Formula & System & Theory & Remark & 298 K enthalpy referenced to the isolated reactants [kJ mol⁻¹] \\
\hline
gas-phase MoO2Br2···BH3 adduct formed prior to ligand exchange to MoH(O)2Br and BH2Br & singlet & PBE0-D3(BJ)//ωB97X-D3(BJ) & not checked against measurements & -95.7 \\
TaI4···HI complex in the exit channel of the gas-phase abstraction reaction between TaI5 and atomic hydrogen & doublet & PBE0-D3(BJ)//ωB97X-D3(BJ) & not checked against measurements; strong spin-orbit coupling is left out & -117.6 \\
the product complex of the gas-phase protolysis Ir(CH2CHCH2)(CO)3 + HI → IrI(CO)3 + CH3CHCH2 & singlet & PW6B95-D3(BJ)//ωB97X-D3(BJ) & not checked against measurements & -125.0 \\
an intermediate of the gas-phase addition RuO4 + BH3 → RuH(O)3(BH2O) & singlet, with both the old and the new bonds & PW6B95-D3(BJ)//ωB97X-D3(BJ) (ωB97X-V for some structures) & not checked against measurements & -46.8 \\
product complex of the gas-phase protolysis MoCp(CO)2(NO) + N2H4 → Mo(NH2NH)(CO)2(NO) + CpH & singlet & PW6B95-D3(BJ)//ωB97X-D3(BJ) & not checked against measurements & 89.0 \\
exit-channel complex of the gas-phase SnCl4 + Al(CH3)3 → Sn(CH3)Cl3 + Al(CH3)2Cl ligand exchange & singlet & ωB97M-V//ωB97X-D3(BJ) & not checked against measurements & -157.4 \\
reactant complex of the gas-phase oxidative addition Ir(C2H4)Cp + NH3 → IrH(C2H4)(NH2)Cp & singlet & ωB97M-V//ωB97X-D3(BJ) & not checked against measurements & -123.0 \\
gas-phase ZnCl2···Al(C2H5)3 adduct formed prior to ligand exchange to Zn(C2H5)Cl and Al(C2H5)2Cl & singlet & PW6B95-D3(BJ)//ωB97X-D3(BJ) & not checked against measurements & -67.9 \\
intermediate local minimum on the potential energy surface of the gas-phase protolysis RhF6 + HI → RhF5I + HF & quartet, whose only reacting bonds are the old Rh-F and the new H-F & PBE0-D3(BJ)//ωB97X-D3(BJ) & not checked against measurements & -209.1 \\
reactant complex of the gas-phase reaction HfCpCl3 + Si(OCH3)(OSiH3)3 → Hf(OSi(OSiH3)3)CpCl2 + CH3Cl & singlet; second reactant: a molecular model of a methoxy group; surface modeled: silica & ωB97M-V//ωB97X-D3(BJ) & not checked against measurements & -75.4 \\
prereaction adduct in the vapor-phase silylation CuCl + Si2H6 → Cu(SiH3) + SiH3Cl & singlet & PW6B95-D3(BJ)//ωB97X-D3(BJ) & not checked against measurements & -106.4 \\
gas-phase encounter complex of Si(OCH3)3(CH2CH2CH3) and Si(O)(OSiH3)3 leading to Si(OCH3)3(CHCH2CH3) and Si(OH)(OSiH3)3 & doublet; second reactant: a molecular model of a non-bridging oxygen, which is an Si-O radical; surface modeled: silica & PBE0-D3(BJ)//ωB97X-D3(BJ) & not checked against measurements & -43.3 \\
the product complex of the gas-phase reaction Hf(CH3O)3Cp + Si(OH)(CH3)(OSiH3)2 → Hf(OSi(CH3)(OSiH3)2)(CH3O)2Cp + CH3OH & singlet; second reactant: a molecular model of a silanol beside a methyl; surface modeled: a low-k organosilicate & ωB97M-V//ωB97X-D3(BJ) & not checked against measurements & -89.9 \\
reactant complex of the gas-phase reaction HfCpCl3 + Si(OH)2(OSiH3)2 → Hf(OSi(OH)(OSiH3)2)CpCl2 + HCl & singlet; second reactant: a molecular model of a geminal silanol; surface modeled: silica & ωB97M-V//ωB97X-D3(BJ) & not checked against measurements & -68.3 \\
reactant-side complex (gas-phase protolysis, ScCl3 + HI → ScCl2I + HCl) & singlet & PBE0-D3(BJ)//ωB97X-D3(BJ) & not checked against measurements & -56.6 \\
intermediate of the gas-phase reaction HfCpCl3 + SiH3OSiOSiH3 → Hf(SiCl(OSiH3)2)CpCl2 & singlet, with both the old and the new bonds; second reactant: a molecular model of a twofold Si, which is a silylene; surface modeled: silica & ωB97M-V//ωB97X-D3(BJ) & not checked against measurements & -81.0 \\
the reactant complex of the gas-phase abstraction Zn(CH3)2 + CH3 → Zn(CH2)(CH3) + CH4 & doublet & PBE0-D3(BJ)//ωB97X-D3(BJ) & not checked against measurements & -9.5 \\
TiF3···HF complex in the exit channel of the gas-phase abstraction reaction between TiF4 and atomic hydrogen & doublet & r2SCAN-D4//ωB97X-D3(BJ) & not checked against measurements & -21.7 \\
the reactant complex of the gas-phase insertion ScCl3 + SiF2 → Sc(SiClF2)Cl2 & singlet & r2SCAN-D4//ωB97X-D3(BJ) & not checked against measurements & -114.2 \\
intermediate in the gas-phase ligand-exchange reaction BBr3 + AlCl3 → BBr2Cl + AlBrCl2 & singlet, with both the old and the new bonds & PBE0-D3(BJ)//ωB97X-D3(BJ) & not checked against measurements & -41.4 \\
reactant complex of the gas-phase reaction Ru(C2H5)Cp(CO) + Si(OH)3(Si(OH)3) → Ru(Si(OH)3)2(C2H5)Cp(CO) & singlet; second reactant: a molecular model of an oxygen vacancy, which is an Si-Si bond; surface modeled: silica & PW6B95-D3(BJ)//ωB97X-D3(BJ) & not checked against measurements & -42.1 \\
gas-phase encounter complex of Si(OCH3)3(CH2CH2CH3) and HOSiH2OSiH2OH leading to Si(OCH3)2(CH2CH2CH3)(OSiH2OSiH2OH) and CH3OH & singlet; path: proton relay through the neighboring OH; second reactant: a molecular model of a pair of neighbouring silanols; surface modeled: silica & r2SCAN-D4//ωB97X-D3(BJ) & not checked against measurements & -60.7 \\
the product complex of the gas-phase abstraction TaCl5 + SiH3 → TaCl4 + SiH3Cl & doublet & PBE0-D3(BJ)//ωB97X-D3(BJ) & not checked against measurements; strong spin-orbit coupling is left out & -114.3 \\
gas-phase MoCl5···AlH(CH3)2 adduct formed prior to ligand exchange to MoHCl4 and Al(CH3)2Cl & doublet & ωB97M-V//ωB97X-D3(BJ) & not checked against measurements & -37.7 \\